DFT results

single ruthenium adatom at an A-type step, with its square microfacet, on Hf(0001)
functional: RPBE
remark: the same calculation in r2SCAN+rVV10 missed its lab check on barriers; the slab's magnetism may be an artefact
migration barrier on the upper terrace, by hopping: 0.322 eV
hop barrier for an adatom attached at the step's foot, moving along the step: 0.865 eV
interlayer diffusion barrier by the exchange (push-out) mechanism, from the upper step edge: 0.636 eV
Ehrlich-Schwoebel (ES) barrier, exchange mechanism, as descent saddle minus terrace saddle: 0.143 eV

single antimony adatom at an A-type step, with its square microfacet, on Ru(0001)
functional: RPBE
remark: the same calculation in r2SCAN+rVV10 missed its lab check on barriers
migration barrier on the upper terrace, by hopping: 0.185 eV
hop barrier for an adatom attached at the step's foot, moving along the step: 0.549 eV
activation energy for hopping down over the step edge, starting at the upper edge: 0.347 eV
ESB for a descending hop (descent transition state relative to terrace transition state): 0.267 eV
interlayer diffusion barrier by the exchange (push-out) mechanism, from the upper step edge: 0.795 eV
Ehrlich-Schwoebel (ES) barrier, exchange mechanism, as descent saddle minus terrace saddle: 0.715 eV

single iridium adatom at an A-type step, with its square microfacet, on Pt(111)
functional: DFT-PBEsol
remark: the same calculation in r2SCAN+rVV10 missed its lab check on barriers; functionals disagree on its spin
migration barrier on the upper terrace, by hopping: 0.216 eV
hop barrier for an adatom attached at the step's foot, moving along the step: 1.113 eV
activation energy for hopping down over the step edge, starting at the upper edge: 0.659 eV
ESB for a descending hop (descent transition state relative to terrace transition state): 0.048 eV
interlayer diffusion barrier by the exchange (push-out) mechanism, from the upper step edge: 0.102 eV
Ehrlich-Schwoebel (ES) barrier, exchange mechanism, as descent saddle minus terrace saddle: -0.510 eV

a single Nb adatom at a B step (with a triangular microfacet) of Ti(0001)
functional: RPBE
remark: the same calculation in r2SCAN+rVV10 missed its lab check on barriers; the adatom is metastable, as it's lower once it enters or rearranges the surface
migration barrier on the upper terrace, by hopping: 0.056 eV
hop barrier for an adatom attached at the step's foot, moving along the step: 0.323 eV
activation energy for hopping down over the step edge, starting at the upper edge: 1.408 eV
ESB for a descending hop (descent transition state relative to terrace transition state): 1.317 eV

Ni adatom at a close-packed Al(100) step
functional: r²SCAN+rVV10
remark: this method missed its lab check on barriers; the adatom is metastable, as it's lower once it enters or rearranges the surface; it may sink or react before it hops
migration barrier on the upper terrace, by hopping: 1.754 eV
hop barrier for an adatom attached at the step's foot, moving along the step: 0.851 eV
activation energy for hopping down over the step edge, starting at the upper edge: 0.775 eV
ESB for a descending hop (descent transition state relative to terrace transition state): -0.947 eV
interlayer diffusion barrier by the exchange (push-out) mechanism, from the upper step edge: 0.475 eV
Ehrlich-Schwoebel (ES) barrier, exchange mechanism, as descent saddle minus terrace saddle: -1.248 eV

lone Ni adatom on stepped Au(111) at the B step (triangular microfacet)
functional: r²SCAN+rVV10
remark: this method missed its lab check on barriers; the adatom is metastable, as it's lower once it enters or rearranges the surface
migration barrier on the upper terrace, by hopping: 0.113 eV
hop barrier for an adatom attached at the step's foot, moving along the step: 0.302 eV
activation energy for hopping down over the step edge, starting at the upper edge: 0.438 eV
ESB for a descending hop (descent transition state relative to terrace transition state): 0.263 eV
interlayer diffusion barrier by the exchange (push-out) mechanism, from the upper step edge: 0.106 eV
Ehrlich-Schwoebel (ES) barrier, exchange mechanism, as descent saddle minus terrace saddle: -0.068 eV

Pt adatom at a close-packed Ni(100) step
functional: RPBE
remark: the same calculation in r2SCAN+rVV10 missed its lab check on barriers; the search for paths was incomplete; a saddle lies slightly off the traced path
migration barrier on the upper terrace, by hopping: 0.923 eV
activation energy for hopping down over the step edge, starting at the upper edge: 1.174 eV
ESB for a descending hop (descent transition state relative to terrace transition state): 0.216 eV
interlayer diffusion barrier by the exchange (push-out) mechanism, from the upper step edge: 0.855 eV
Ehrlich-Schwoebel (ES) barrier, exchange mechanism, as descent saddle minus terrace saddle: -0.103 eV

single gold adatom at an A-type step, with its square microfacet, on Os(0001)
functional: RPBE
remark: the same calculation in r2SCAN+rVV10 missed its lab check on barriers
migration barrier on the upper terrace, by hopping: 0.121 eV
hop barrier for an adatom attached at the step's foot, moving along the step: 0.420 eV
activation energy for hopping down over the step edge, starting at the upper edge: 0.045 eV
ESB for a descending hop (descent transition state relative to terrace transition state): -0.303 eV

a single Pt adatom at an A step (with a square microfacet) of Ag(111)
functional: r²SCAN+rVV10
remark: this method missed its lab check on barriers; the adatom is metastable, as it's lower once it enters or rearranges the surface
migration barrier on the upper terrace, by hopping: 0.099 eV
hop barrier for an adatom attached at the step's foot, moving along the step: 0.582 eV
activation energy for hopping down over the step edge, starting at the upper edge: 1.019 eV
ESB for a descending hop (descent transition state relative to terrace transition state): 0.816 eV
interlayer diffusion barrier by the exchange (push-out) mechanism, from the upper step edge: 0.069 eV
Ehrlich-Schwoebel (ES) barrier, exchange mechanism, as descent saddle minus terrace saddle: -0.134 eV

single tungsten adatom at an A-type step, with its square microfacet, on Cu(111)
functional: r²SCAN+rVV10
remark: this method missed its lab check on barriers; the adatom is metastable, as it's lower once it enters or rearranges the surface
migration barrier on the upper terrace, by hopping: 0.077 eV
hop barrier for an adatom attached at the step's foot, moving along the step: 0.380 eV
activation energy for hopping down over the step edge, starting at the upper edge: 0.773 eV
ESB for a descending hop (descent transition state relative to terrace transition state): 0.708 eV
interlayer diffusion barrier by the exchange (push-out) mechanism, from the upper step edge: 0.054 eV
Ehrlich-Schwoebel (ES) barrier, exchange mechanism, as descent saddle minus terrace saddle: -0.012 eV

Pt adatom at a close-packed V(110) step
functional: DFT-PBEsol
remark: the same calculation in r2SCAN+rVV10 missed its lab check on barriers
migration barrier on the upper terrace, by hopping: 0.445 eV
hop barrier for an adatom attached at the step's foot, moving along the step: 0.458 eV
activation energy for hopping down over the step edge, starting at the upper edge: 1.323 eV
ESB for a descending hop (descent transition state relative to terrace transition state): 1.010 eV

single zinc adatom at an A-type step, with its square microfacet, on Re(0001)
functional: r²SCAN+rVV10
remark: this method missed its lab check on barriers
migration barrier on the upper terrace, by hopping: 0.126 eV
hop barrier for an adatom attached at the step's foot, moving along the step: 0.528 eV
activation energy for hopping down over the step edge, starting at the upper edge: 0.288 eV
ESB for a descending hop (descent transition state relative to terrace transition state): 0.167 eV
interlayer diffusion barrier by the exchange (push-out) mechanism, from the upper step edge: 0.750 eV
Ehrlich-Schwoebel (ES) barrier, exchange mechanism, as descent saddle minus terrace saddle: 0.630 eV

a single Zn adatom at an A step (with a square microfacet) of Ir(111)
functional: r²SCAN+rVV10
remark: this method missed its lab check on barriers
migration barrier on the upper terrace, by hopping: 0.136 eV
hop barrier for an adatom attached at the step's foot, moving along the step: 0.647 eV
activation energy for hopping down over the step edge, starting at the upper edge: 0.075 eV
ESB for a descending hop (descent transition state relative to terrace transition state): -0.048 eV

In adatom at a close-packed Mo(110) step
functional: DFT-PBEsol
remark: the same calculation in r2SCAN+rVV10 missed its lab check on barriers
migration barrier on the upper terrace, by hopping: 0.258 eV
hop barrier for an adatom attached at the step's foot, moving along the step: 0.291 eV
activation energy for hopping down over the step edge, starting at the upper edge: 0.607 eV
ESB for a descending hop (descent transition state relative to terrace transition state): 0.452 eV
interlayer diffusion barrier by the exchange (push-out) mechanism, from the upper step edge: 1.139 eV
Ehrlich-Schwoebel (ES) barrier, exchange mechanism, as descent saddle minus terrace saddle: 0.984 eV